Calculated properties

Within r2SCAN+rVV10, Cu in an interstitial position in GeAsSe (Pnna) is found to have a nearest-neighbour distance dNN of Cu (neighbour: Se), charge +1 of 2.34 Å and a nearest-neighbour distance dNN of Cu (neighbour: Se), charge -1 of 2.36 Å.

Within hybrid DFT (HSE06), Cu in an interstitial position in zinc-blende ZnSe is found to have a nearest-neighbour distance dNN of Cu (neighbour: Se), charge +1 of 2.48 Å.

Within DD-RSH-CAM, interstitial Cu in 2H-WSe2 (P63/mmc) is found to have a nearest-neighbour distance dNN of Cu (neighbour: Se), charge +1 of 2.28 Å and a nearest-neighbour distance dNN of Cu (neighbour: Se), charge 0 of 2.53 Å.